According to r2SCAN meta-GGA, PdIr2F9 (P321, trigonal) has an averaged Pd self-IFC of 126 N/m, an averaged Ir self-IFC of 693 N/m and an averaged F self-IFC of 148 N/m.

According to r2SCAN meta-GGA, Na2WTe4O12 (C2/c, monoclinic) has an averaged Na self-IFC of 47 N/m, an averaged W self-IFC of 749 N/m, an averaged Te self-IFC of 421 N/m and an averaged O self-IFC of 215 N/m.

At the r2SCAN meta-GGA level, Sc2CO (R-3m, rhombohedral) shows an averaged Sc self-IFC of 213 N/m, an averaged C self-IFC of 217 N/m and an averaged O self-IFC of 118 N/m.

At the r2SCAN meta-GGA level, ScSbO4 (P2_1/c, monoclinic) shows an averaged Sc self-IFC of 233 N/m, an averaged Sb self-IFC of 573 N/m and an averaged O self-IFC of 234 N/m.

At the r2SCAN+rVV10 level, CsSH (I4/m) shows an averaged Cs self-IFC of 29 N/m, an averaged H self-IFC of 130 N/m and an averaged S self-IFC of 154 N/m.

At the r2SCAN meta-GGA level, CaZn(CO3)2 (R-3, rhombohedral) shows an averaged Ca self-IFC of 126 N/m, an averaged Zn self-IFC of 130 N/m, an averaged C self-IFC of 896 N/m and an averaged O self-IFC of 396 N/m.

At the r2SCAN meta-GGA level, BaSr4O5 (C2/m) shows an averaged Ba self-IFC of 107 N/m, an averaged Sr self-IFC of 115 N/m and an averaged O self-IFC of 81 N/m.

At the r2SCAN meta-GGA level, V9S8 (P1, triclinic) shows an averaged V self-IFC of 174 N/m and an averaged S self-IFC of 154 N/m.

According to r2SCAN+rVV10, zinc phosphorus triselenide (Zn2P2Se6) (R-3, rhombohedral) has an averaged Zn self-IFC of 46 N/m, an averaged P self-IFC of 295 N/m and an averaged Se self-IFC of 123 N/m.

At the r2SCAN+rVV10 level, GeTe2F12 (Pnnm, orthorhombic) shows an averaged Ge self-IFC of 581 N/m, an averaged Te self-IFC of 518 N/m and an averaged F self-IFC of 157 N/m.

According to r2SCAN meta-GGA, Ni4B3 (Pnma) has an averaged Ni self-IFC of 195 N/m and an averaged B self-IFC of 190 N/m.

According to r2SCAN+rVV10, YBiSe3 (P2_1/m, monoclinic) has an averaged Y self-IFC of 120 N/m, an averaged Bi self-IFC of 95 N/m and an averaged Se self-IFC of 85 N/m.